Simulation summary

According to LC-ωPBE-D3(BJ)/SMD//B3LYP-D4, aqueous Ge–H oxidation of Ge, modeled by the cluster GeH(GeH3)F-H, with HO2⁻ as the oxidizing agent (3 further explicit waters, etchant at 1 mol/L, multistep oxidation) (remark: this method missed its lab check; the change with temperature is unreliable; ωB97M-V's barriers for Ge and SiGe are far above those from measured etch rates) has a log₁₀(k_TST/s⁻¹) per bond (80 °C, [etchant] = 1 M) of -8.7.
At the r2SCAN+rVV10 level, (benzene)(1,3-cyclohexadiene)ruthenium adsorbed on TiN(111), with a full layer of O in the places of the next N (coverage 1.08 per nm², intact) (remark: an idealized termination; a bond of the surface opens) shows a shortest Ru-Ti bond length between adsorbate and surface of 2.79 Å, a shortest C-Ti bond length between adsorbate and surface of 2.69 Å, a largest change in Ru–C bond distance upon adsorption of 0.117 Å and a maximum change in C–C bond length upon adsorption of -0.017 Å.
According to DFT-r2SCAN, an O atom (bonded to 2 In and 1 Ga at 1.87 to 2.13 Å) in low-density amorphous InGaZnO4 (5.24 g/cm³) (defect-free, quenched sample 7) (remark: such values missed their lab check; a learned potential made the glass) has a ¹⁷O quadrupole coupling constant (C_Q) of 3.44 MHz and an asymmetry parameter of the nuclear quadrupole interaction of 0.46.
According to DFT-PBEsol, hcp-Ru STGB (10-12)[1-210] with Cu solute (one solute atom per 0.69 nm²) (remark: only its sign in r2SCAN was checked against measurements) has a ΔW_sep per solute atom (Rice-Wang), solute at the most stable site of either fracture surface, negative for embrittlement of -0.76 eV.